DFT results

reaction Hf(CpH)Cl* → HfCl* + CpH* on Hf/N-terminated HfN(100) by harmonic transition-state theory on r²SCAN+rVV10//rev-vdW-DF2 (remark: the same calculation in rev-vdW-DF2 missed its lab check on barriers; DFT didn't follow the whole path) -> log10 of the forward rate constant in s⁻¹ (200 °C) -2.9, log10 of the forward rate constant in s⁻¹ (300 °C) -0.2, log10 of the forward rate constant in s⁻¹ (400 °C) 1.7, log10 of the backward rate constant in s⁻¹ (300 °C, per site at unit coverages) 7.3
the reaction CO2* → CO* + O* on Ru(10-15) precovered with 8.9 CO per nm², 1.35 nm² cell by harmonic transition-state theory on rev-vdW-DF2 (remark: this method missed its lab check on clean surfaces' barriers; the layer rearranges into a higher form than its reference, and a lower one may exist; the search may have missed a lower arrangement of the layer) -> log10 of the forward rate constant in s⁻¹ (200 °C) 6.0, log10 of the forward rate constant in s⁻¹ (300 °C) 7.3, log10 of the forward rate constant in s⁻¹ (400 °C) 8.2, log10 of the backward rate constant in s⁻¹ (300 °C, per site at unit coverages) 2.7
reaction Si(CH3)(CHCH2)* → SiCH3* + CH2CH* on Al/Cu-terminated θ-CuAl2(101) by harmonic transition-state theory on optB88-vdW//rev-vdW-DF2 (remark: the same calculation in rev-vdW-DF2 missed its lab check on barriers; the surface itself rearranges) -> log10 of the forward rate constant in s⁻¹ (200 °C) 6.3, log10 of the forward rate constant in s⁻¹ (300 °C) 7.6, log10 of the forward rate constant in s⁻¹ (400 °C) 8.5, log10 of the backward rate constant in s⁻¹ (300 °C, per site at unit coverages) 6.4
reaction Rh(hfac)* + O* → Rh(CF3C(O)CC(CF3)O)* + OH* on Rh(100), hfac: hexafluoroacetylacetonate by harmonic transition-state theory on r²SCAN+rVV10//rev-vdW-DF2 (remark: the same calculation in rev-vdW-DF2 missed its lab check on barriers; a bond is so stretched that an adsorbate may be little more than its pieces; the barrier may be too low, as DFT didn't follow the whole path) -> log10 of the forward rate constant in s⁻¹ (200 °C, per site at unit coverages) 0.1, log10 of the forward rate constant in s⁻¹ (300 °C, per site at unit coverages) 2.2, log10 of the forward rate constant in s⁻¹ (400 °C, per site at unit coverages) 3.7
SiHF* dissociation to SiF* + H* on the CoSi2(110) surface exposing both Co and Si by harmonic transition-state theory on RPBE//rev-vdW-DF2 -> log10 of the forward rate constant in s⁻¹ (200 °C) 11.5, log10 of the forward rate constant in s⁻¹ (300 °C) 11.7, log10 of the forward rate constant in s⁻¹ (400 °C) 11.8, log10 of the backward rate constant in s⁻¹ (300 °C, per site at unit coverages) 7.4
Cl loss from TaCl5* to give TaCl4* and Cl* on the Al-terminated (110) facet of Al3Ta already carrying 17.2 H adatoms per nm², 1.4 nm² cell by harmonic transition-state theory on RPBE//rev-vdW-DF2 (remark: the surface itself rearranges; it may split as it lands; the search may have missed a lower arrangement of the layer; may include a further rebuilding of the surface; may be too fast, as any rise to the separated fragments isn't counted) -> log10 of the forward rate constant in s⁻¹ (200 °C) 9.8, log10 of the forward rate constant in s⁻¹ (300 °C) 10.2, log10 of the forward rate constant in s⁻¹ (400 °C) 10.4
Rh(CH2CHCH2)(CO)2* → Rh(CO)2* + CH2CHCH2* on C2H5-precovered (4.0 nm⁻²) Al/Rh-terminated RhAl(110), 1.01 nm² cell by harmonic transition-state theory on optB88-vdW//rev-vdW-DF2 (remark: the same calculation in rev-vdW-DF2 missed its lab check on clean surfaces' barriers; the layer rearranges into a higher form than its reference, and a lower one may exist; DFT didn't follow the whole path; may be too fast, as any rise to the separated fragments isn't counted) -> log10 of the forward rate constant in s⁻¹ (200 °C) -0.2, log10 of the forward rate constant in s⁻¹ (300 °C) 2.2, log10 of the forward rate constant in s⁻¹ (400 °C) 3.9
the reaction Al(N(CH3)2)F* → Al(N(CH3)2)* + F* on Al-terminated Ni2Al3(10-11) by harmonic transition-state theory on optB88-vdW//rev-vdW-DF2 (remark: the same calculation in rev-vdW-DF2 missed its lab check on barriers) -> log10 of the forward rate constant in s⁻¹ (200 °C) 5.4, log10 of the forward rate constant in s⁻¹ (300 °C) 6.6, log10 of the forward rate constant in s⁻¹ (400 °C) 7.4, log10 of the backward rate constant in s⁻¹ (300 °C, per site at unit coverages) 7.6